{"formula": "C5H6(ad) → C5H5(ad) + H(ad) on the (110) facet of W", "xc": "harmonic transition-state theory on r2SCAN+rVV10//rev-vdW-DF2", "remark": "the same calculation in rev-vdW-DF2 missed its lab check on barriers", "log10 k_fwd (s⁻¹) at 200 °C": 11.5, "log10 k_fwd (s⁻¹) at 300 °C": 11.8, "log10 k_fwd (s⁻¹) at 400 °C": 12.0, "log10 kb (s⁻¹ per site, unit coverages) at 300 °C": 4.0, "log10 of the reactive sticking coefficient at 300 °C": 0.0}
{"formula": "the reaction cyclo[CH(SiCl)CHCHCHCH]* → (Cp)* + SiCl* on Si-terminated C49-TiSi2(021) (axes a < c < b)", "xc": "harmonic transition-state theory on optB88-vdW//rev-vdW-DF2", "remark": "the same calculation in rev-vdW-DF2 missed its lab check on barriers", "log10 k_fwd (s⁻¹) at 200 °C": 7.4, "log10 k_fwd (s⁻¹) at 300 °C": 8.6, "log10 k_fwd (s⁻¹) at 400 °C": 9.4, "log10 kb (s⁻¹ per site, unit coverages) at 300 °C": 7.1}
{"formula": "SiBr3CH3* dissociation to SiBr3* + CH3* on TaSi2(10-12)-Si", "xc": "harmonic transition-state theory on optB88-vdW//rev-vdW-DF2", "remark": "the same calculation in rev-vdW-DF2 missed its lab check on barriers; only an estimate, as no saddle converged; further bonds break past the saddle", "log10 k_fwd (s⁻¹) at 200 °C": -2.3, "log10 k_fwd (s⁻¹) at 300 °C": 0.5, "log10 k_fwd (s⁻¹) at 400 °C": 2.4, "log10 kb (s⁻¹ per site, unit coverages) at 300 °C": -3.8, "log10 of the reactive sticking coefficient at 300 °C": -11.3}
{"formula": "the reaction RhCp(CO)2* → Rh(cyclo[CCHCHCHCH])(CO)2* + H* on Rh(111)", "xc": "harmonic transition-state theory on r2SCAN+rVV10//rev-vdW-DF2", "remark": "the same calculation in rev-vdW-DF2 missed its lab check on barriers; it probably has a faster way to split; the slab's lower magnetic state isn't used", "log10 k_fwd (s⁻¹) at 200 °C": 9.7, "log10 k_fwd (s⁻¹) at 300 °C": 10.2, "log10 k_fwd (s⁻¹) at 400 °C": 10.5, "log10 of the reactive sticking coefficient at 300 °C": 0.0}